formula & space group & functional & result \\
\hline
Tl$_{2}$Ti$_{2}$O$_{7}$ & C2/m, monoclinic & DFT (r2SCAN) & average partial charge on thallium by Bader partitioning 1.72 e; average partial charge on titanium by Bader partitioning 2.29 e; average partial charge on oxygen by Bader partitioning -1.14 e \\
La$_{6}$Co$_{3}$Ga & P2$_{1}$/m, monoclinic & DFT (r2SCAN) & average partial charge on lanthanum by Bader partitioning 0.99 e; average partial charge on cobalt by Bader partitioning -1.48 e; average partial charge on gallium by Bader partitioning -1.50 e \\
TlSH & Cmcm & DFT (r2SCAN) & average partial charge on thallium by Bader partitioning 0.62 e; average partial charge on hydrogen by Bader partitioning -0.05 e; average partial charge on sulfur by Bader partitioning -0.58 e \\
Ce$_{2}$CdN$_{2}$Te$_{2}$ & P4$_{2}$/nmc, tetragonal & DFT (r2SCAN) & average partial charge on cerium by Bader partitioning 1.98 e; average partial charge on cadmium by Bader partitioning 0.60 e; average partial charge on nitrogen by Bader partitioning -1.44 e; average partial charge on tellurium by Bader partitioning -0.85 e \\
YSc$_{2}$HfN$_{4}$ & P2/m, monoclinic & DFT (r2SCAN) & average partial charge on yttrium by Bader partitioning 1.88 e; average partial charge on scandium by Bader partitioning 1.83 e; average partial charge on hafnium by Bader partitioning 2.22 e; average partial charge on nitrogen by Bader partitioning -1.94 e \\
PuLa2N4 & Pbam, orthorhombic & DFT (r2SCAN) & average partial charge on lanthanum by Bader partitioning 1.88 e; average partial charge on plutonium by Bader partitioning 2.19 e; average partial charge on nitrogen by Bader partitioning -1.49 e \\
SrPd$_{2}$Ge & Pmmn, orthorhombic & DFT (r2SCAN) & average partial charge on strontium by Bader partitioning 1.42 e; average partial charge on palladium by Bader partitioning -0.67 e; average partial charge on germanium by Bader partitioning -0.08 e \\
zirconium oxide sulfide & P2$_{1}$3, cubic & DFT (r2SCAN) & average partial charge on zirconium by Bader partitioning 2.47 e; average partial charge on oxygen by Bader partitioning -1.30 e; average partial charge on sulfur by Bader partitioning -1.17 e \\
Sr$_{2}$PtSn$_{6}$ & P-3m1, trigonal & DFT (r2SCAN) & average partial charge on strontium by Bader partitioning 1.35 e; average partial charge on platinum by Bader partitioning -1.18 e; average partial charge on tin by Bader partitioning -0.25 e \\
GdBi$_{2}$O$_{4}$Br & P4/mmm, tetragonal & DFT (r2SCAN) & average partial charge on gadolinium by Bader partitioning 2.21 e; average partial charge on bismuth by Bader partitioning 1.87 e; average partial charge on oxygen by Bader partitioning -1.30 e; average partial charge on bromine by Bader partitioning -0.72 e \\
MnPtGa & P-6m2, hexagonal & DFT (r2SCAN) & average partial charge on manganese by Bader partitioning 0.90 e; average partial charge on platinum by Bader partitioning -1.20 e; average partial charge on gallium by Bader partitioning 0.30 e \\
Nd$_{2}$Fe$_{12}$P$_{7}$ & P-6, hexagonal & DFT (r2SCAN) & average partial charge on neodymium by Bader partitioning 1.47 e; average partial charge on iron by Bader partitioning 0.40 e; average partial charge on phosphorus by Bader partitioning -1.10 e \\
Hf4C2Sb & Cmcm & DFT (r2SCAN) & average partial charge on hafnium by Bader partitioning 1.54 e; average partial charge on carbon by Bader partitioning -2.25 e; average partial charge on antimony by Bader partitioning -1.64 e \\
BiMgCo3O8 & R-3m & r2SCAN+U & average partial charge on bismuth by Bader partitioning 2.49 e; average partial charge on magnesium by Bader partitioning 1.77 e; average partial charge on cobalt by Bader partitioning 1.47 e; average partial charge on oxygen by Bader partitioning -1.08 e \\
Zr$_{3}$TiC$_{2}$Se$_{2}$ & P3m1, trigonal & DFT (r2SCAN) & average partial charge on zirconium by Bader partitioning 1.77 e; average partial charge on titanium by Bader partitioning 1.60 e; average partial charge on carbon by Bader partitioning -2.18 e; average partial charge on selenium by Bader partitioning -1.27 e \\
rubidium strontium orthophosphate & Pnma, orthorhombic & DFT (r2SCAN) & average partial charge on rubidium by Bader partitioning 0.85 e; average partial charge on strontium by Bader partitioning 1.69 e; average partial charge on phosphorus by Bader partitioning 3.84 e; average partial charge on oxygen by Bader partitioning -1.60 e \\
Sc$_{3}$P$_{2}$S & P-3m1, trigonal & DFT (r2SCAN) & average partial charge on scandium by Bader partitioning 1.70 e; average partial charge on phosphorus by Bader partitioning -1.80 e; average partial charge on sulfur by Bader partitioning -1.48 e \\
Pd$_{2}$InSe$_{3}$ & P-3m1, trigonal & DFT (r2SCAN) & average partial charge on palladium by Bader partitioning 0.09 e; average partial charge on indium by Bader partitioning 0.81 e; average partial charge on selenium by Bader partitioning -0.33 e \\
Sr$_{8}$IrGa$_{2}$ & C2/m, monoclinic & DFT (r2SCAN) & average partial charge on strontium by Bader partitioning 1.06 e; average partial charge on iridium by Bader partitioning -3.26 e; average partial charge on gallium by Bader partitioning -2.63 e \\
TiSnSe$_{4}$ & C2/m, monoclinic & r2SCAN+rVV10 & average partial charge on titanium by Bader partitioning 1.75 e; average partial charge on tin by Bader partitioning 1.36 e; average partial charge on selenium by Bader partitioning -0.78 e \\
half-Heusler ErAuPb & - & DFT (r2SCAN) & average partial charge on erbium by Bader partitioning 1.69 e; average partial charge on gold by Bader partitioning -1.42 e; average partial charge on lead by Bader partitioning -0.28 e \\
BaFe$_{2}$I$_{8}$ & C2/m, monoclinic & r2SCAN+U+rVV10 & average partial charge on barium by Bader partitioning 1.55 e; average partial charge on iron by Bader partitioning 1.15 e; average partial charge on iodine by Bader partitioning -0.48 e \\
SRO327 & Ccce, orthorhombic & DFT (r2SCAN) & average partial charge on strontium by Bader partitioning 1.61 e; average partial charge on ruthenium by Bader partitioning 1.83 e; average partial charge on oxygen by Bader partitioning -1.21 e \\
C$_{16}$H$_{22}$Br$_{2}$N$_{2}$ & P-1, triclinic & r2SCAN+rVV10 & average partial charge on carbon by Bader partitioning 0.16 e; average partial charge on hydrogen by Bader partitioning 0.08 e; average partial charge on nitrogen by Bader partitioning -1.34 e; average partial charge on bromine by Bader partitioning -0.76 e \\